{"compound": "ScHf2B6", "space_group": "P6/mmm, No. 191", "method": "PBEsol", "remark": "without LO-TO splitting", "top optical phonon [cm⁻¹]": 834}
{"compound": "RaAl2H6", "space_group": "R3m, No. 160", "method": "HSE06", "remark": "doubtful", "hole mass (harmonic mean over directions) [m_e]": 1.269}
{"compound": "SrTl2O2", "space_group": "R-3m", "method": "LDA", "energy of formation [eV per atom]": -1.69}
{"compound": "InGa6P7", "space_group": "R3m, No. 160", "system": "+2% biaxial strain in the (0001) plane", "method": "MACE-MPA-0 (machine-learned potential)", "energy relative to the unstrained cell [meV/atom]": 8.147, "mean in-plane stress, positive in tension [GPa]": 2.925}